DFT results

formula  symmetry  theory  real part of the dielectric constant at a wavelength of 633 nm  ε2 at 633 nm
ScHfGa4  No. 71  r2SCAN meta-GGA  4.2  21